First-principles data

- (010) Pd₂NiTe₆ surface (C2/m), 8.0 Å film: DFT-r2SCAN work function 4.7 eV